DFT results

* (101)-oriented Cr1 Pt1 surface (space group P4/mmm), 10.8 Å thick: MACE-MPA-0 (machine-learned potential) (remark: not the ground state) surface energy per unit area 1.71 J m-2
* (001)-oriented Mo1 V11 surface (space group Immm), 12.6 Å thick: vdW-DF3-opt2 (remark: doubtful: it includes the strain energy of another functional's geometry) surface energy per unit area 2.81 J m-2
* (100)-oriented Co2 Ni1 Pd6 surface (space group Fmmm), 7.6 Å thick: GGA-PBEsol surface energy per unit area 2.10 J m-2
* (100)-oriented Au1 Pt1 W1 surface (space group P4/nmm), 6.9 Å thick: r²SCAN surface energy per unit area 2.26 J m-2
* (11-20)-oriented C2 Nb2 Ta1 V1 surface (space group P3m1), 6.1 Å thick: MACE-MPA-0 (machine-learned potential) surface energy per unit area 2.83 J m-2
* (100)-oriented ScAlO3 perovskite surface (space group Pnma), 10.4 Å thick: GGA-PBEsol surface energy per unit area 1.73 J m-2
* (11-20)-oriented Mg1 Pd4 Sc2 Sn1 surface (space group R-3m), 6.8 Å thick: HISS (remark: doubtful: it includes the strain energy of another functional's geometry) surface energy per unit area 1.27 J m-2
* (100)-oriented Ag1 Au2 surface (space group Pnma), 5.8 Å thick: MACE-MPA-0 (machine-learned potential) surface energy per unit area 0.84 J m-2
* (010)-oriented Al2 Cu1 surface (space group P21/m), 7.0 Å thick: r²SCAN surface energy per unit area 1.08 J m-2
* (101)-oriented B1 Co5 Si2 surface (space group I4/mcm), 7.7 Å thick: GGA-PBEsol surface energy per unit area 2.38 J m-2
* (001)-oriented Mg2 Rh1 Sr1 surface (space group Cmcm), 8.0 Å thick: PET-OMAD-S (machine-learned potential) surface energy per unit area 0.77 J m-2
* (110)-oriented In1 Pd1 Pt1 Y1 surface (space group F-43m), 11.8 Å thick: r2SCAN+SOC surface energy per unit area 1.09 J m-2
* IrCo8 (space group I4/mmm), (001) surface, 3.5 Å film: MACE-MPA-0 (machine-learned potential) surface energy per unit area 2.55 J m-2
* Ca4Zn2Al (space group R-3m), (10-11) surface, 8.7 Å film: r²SCAN surface energy per unit area 0.55 J m-2
* (110)-oriented Cu2 Ge1 S2 Se2 Zn1 surface (space group Pmn21), 10.0 Å thick: WC surface energy per unit area 0.34 J m-2
* (10-10)-oriented P1 Ru1 Ti1 surface (space group P-62m), 21.5 Å thick: r²SCAN surface energy per unit area 2.49 J m-2